Simulation summary

## H$_2$Se adsorbed at the bare ($\bar{1}$11) face of monoclinic HfO$_2$, coverage 0.76 per nm², reacted: split into SeH (on Hf) and H (on O), 1 Se-H bond opened
rev-vdW-DF2//r²SCAN+rVV10 results
remark: not checked against measurements; other products may be lower
reactive adsorption energy from the gas (negative if exothermic): -1.68 eV

## reaction Rh(C2H4)2(Cp)* → Rh(C2H4)2* + (Cp)* on Rh(211) precovered with 7.9 O per nm², 1.78 nm² cell
harmonic transition-state theory on r²SCAN+rVV10//rev-vdW-DF2 results
remark: the same calculation in rev-vdW-DF2 missed its lab check on clean surfaces' barriers; the layer rearranges into a higher form than its reference, and a lower one may exist; an adsorbate's ring lies on the surface, and has nearly left its metal; an adsorbed state may be short-lived; only an estimate, as no saddle converged; the slab's lower magnetic state isn't used; may be too fast, as any rise to the separated fragments isn't counted
log10 of the forward rate constant in s⁻¹ (200 °C): 13.0
log10 of the forward rate constant in s⁻¹ (300 °C): 13.1
log10 of the forward rate constant in s⁻¹ (400 °C): 13.1

## Si (Fd-3m), Ir on Si's site at the Frank partial of interstitial type, Burgers vector 1/3⟨111⟩, line along ⟨110⟩, fault plane (111), core structure: 5/7 ring, with every atom fourfold, one defect per 15.4 Å of line
HSE06 on r²SCAN geometries results
remark: not checked against measurements
most stable charge state (at the core, Fermi level at mid-gap): -1 e
most stable charge state (in the bulk, Fermi level at mid-gap): 1 e
transition level above the bulk valence band (+1/0, at the core): 0.44 eV
transition level above the bulk valence band (0/-1, at the core): 0.51 eV
transition level above the bulk valence band (+1/0, in the bulk): 0.61 eV
transition level above the bulk valence band (0/-1, in the bulk): 0.93 eV

## bare m-ZrO$_2$($\bar{1}$11) surface, surface Zr atom (bonded to 6 O, and to O and C of the adsorbate; 0.9 Å below the adsorbate-free surface's top heavy atom) beside intact adsorbed CO2, coverage 0.75 per nm²
PBEsol ΔSCF on r²SCAN+rVV10 geometries results
remark: its lab check passed, but had no case like this; less sure for a transition metal in a compound
core-level Zr 3d5/2 binding-energy shift (relative to the substrate's own line): 0.22 eV

## In-Zn-O in the amorphous phase (In:Zn at. ratio 1:1), O atom (bonded to 1 In and 3 Zn at 1.93 to 2.19 Å), defect-free, quenched sample 5
LAK on r²SCAN geometries results
remark: such values missed their lab check; a learned potential made the glass
quadrupole coupling C_Q of ¹⁷O: 2.31 MHz

## the reaction Ir(CH3C(O)CHC(CH2)O)* → Ir* + CH3C(O)CHC(CH2)O* on Ir(100)
optB88-vdW//rev-vdW-DF2 results
remark: this method puts whole depositions too far uphill
reaction energy (each species adsorbed separately): 0.08 eV

## splitting of chemisorbed AlHCl into adsorbed AlCl and a hydrogen adatom on Al-terminated NiAl(100)
harmonic transition-state theory on r²SCAN+rVV10//rev-vdW-DF2 results
remark: the same calculation in rev-vdW-DF2 missed its lab check on barriers
log10 of the forward rate constant in s⁻¹ (200 °C): 8.7
log10 of the forward rate constant in s⁻¹ (300 °C): 9.5
log10 of the forward rate constant in s⁻¹ (400 °C): 10.0
log10 of the backward rate constant in s⁻¹ (300 °C, per site at unit coverages): 7.1

## amorphous SiO$_2$ slab bearing 4.1 OH per square nanometer of surface, band of the C-C stretch of CH3 bonded to C (mixed with the N-C stretch of CH3 bonded to N; the higher in wavenumber of 2 such; one mode per cell) at the reacting site before the step O-H* + O-Hf(NEtMe)3* → (O)2Hf(NEtMe)2* + HNEtMe (earlier: Hf(NEtMe)4 binds at O-H and loses NEtMe as HNEtMe), 1.5 nm² cell
rev-vdW-DF2 results
remark: one small patch, and a learned potential made the glass
mean length of the stretching bonds: 1.521 Å

## (001)-oriented polar orthorhombic Hf$_{0.5}$Zr$_{0.5}$O$_2$ (space group Pca2_1) between short-circuited (110)-oriented tungsten electrodes, 8 cation planes thick, ordered alloy, bcc W strained to fit the film, abrupt single-domain model, polarization counted from cubic fluorite, with Ti in place of all the outermost cations at its top interface, at the bottom electrode
PBEsol with a finer k-mesh on r²SCAN+rVV10 geometries results
remark: the same calculation in r2SCAN+rVV10 missed its lab check; includes any change in the interface's bonding
change in the electron barrier on polarization switching (pointing away from the electrode minus toward it): -0.44 eV

## HfC (Fm$\bar{3}$m), Sn in solid solution, rich limits set by the pure elements or spontaneous vacancies, ignoring other compounds
optB86b-vdW on r²SCAN geometries results
remark: the same calculation in r2SCAN missed its lab check
equilibrium activation energy of diffusion by C vacancies, from its most stable site (Hf-rich): 3.38 eV
equilibrium activation energy of diffusion by C vacancies, from its most stable site (C-rich): 7.46 eV

## CH$_3$CH$_2$I* → CH$_3$CHI* + H* on Ru(0001) precovered with 1.3 dmbd nm⁻², 1.59 nm² cell, dmbd: 2,3-dimethylbutadiene
optB88-vdW//rev-vdW-DF2 results
remark: the same calculation in rev-vdW-DF2 missed its lab check on clean surfaces' barriers; only an estimate, as no saddle converged; the clean surface's cell may differ in width; the clean surface's value is doubtful; further bonds break past the saddle; the top lies below the separated reactants or products
energy of the transition state less that on the clean surface, both relative to the gas: 0.64 eV

## 4H-SiC (P63mc), vanadium (V, which isn't a vacancy) on Si's site next to interstitial H, on the quasi-cubic site of Si, net spin 0 μB at charge +2 and 1 μB at charge +1
HISS results
remark: such barriers missed their lab check, and real ones can be far lower
classical capture barrier from the configuration-coordinate curves (hole capture at charge +1): 0.00 eV
Marcus capture barrier (hole capture at charge +1): 0.00 eV

## SiH$_2$Cl on Mo$_3$Si(110) with Si termination and an Br precoverage of 7.4 per nm², 1.35 nm² cell
rev-vdW-DF2 results
remark: this method missed its lab check on clean surfaces
formation energy (against SiH4(g), HCl(g) and H2(g)): -0.45 eV
change in adsorption energy from the clean surface (positive if weaker): 1.53 eV

## amorphous In-Ga-Zn oxide (In:Ga:Zn = 1:2:1), O atom (bonded to 1 In and 2 Ga; 3.88 Å from the defect) at interstitial H (charge -1; as H on metal; nearest metals Zn at 1.6 Å, Zn at 1.8 Å, Zn at 2.9 Å, In at 3.3 Å and Ga at 3.5 Å)
LAK on r²SCAN geometries results
remark: such values missed their lab check; a learned potential made the glass; usually not the lowest form at this charge; includes a lasting rearrangement of the glass
quadrupole coupling C_Q of ¹⁷O: 4.46 MHz

## β-Si$_3$N$_4$(0001) surface terminated with 6.0 NH$_2$ and 6.0 NH per nm², band of the Si-N stretch of NH2 bonded to Hf and Si (the higher in wavenumber of 2 such; one mode per cell) at the reacting site after the step N-H* + N-Hf(NH2)3* → (N)2Hf(NH2)2* + NH3 (earlier: HfCl4 binds at N-H and loses Cl as HCl, then NH3 replaces the grafted group's Cl with NH2, releasing HCl (three times)), 1.5 nm² cell
DFT-PBEsol results
remark: not checked against measurements; the product may have lower forms
infrared intensity (per cell, field normal to the surface): 25 km/mol

## BAs (F$\bar{4}$3m), in shear on (001) along [110], other stresses relaxed
DFT-r2SCAN results
shear modulus (at small strain): 157 GPa